Formula, Symmetry, Method, Formation energy per atom [eV/atom]
orthorhombic LaGaO3, #62, r²SCAN, -3.0